Within ωB97X-D3(BJ), gaseous TiCl3(Me-amd) (name: trichloro(N,N'-dimethylacetamidinato)titanium) is found to have a minimum center–ligand bond length r(Ti–Cl) of 2.177 Å, a longest Ti–Cl distance from the central atom to a ligand of 2.231 Å, a minimum center–ligand bond length r(Ti–N) of 2.020 Å, a longest Ti–N distance from the central atom to a ligand of 2.056 Å, a smallest angle subtended at titanium by two bonded chlorine atoms of 98 degrees and a maximum Cl-Ti-Cl angle of 111 degrees.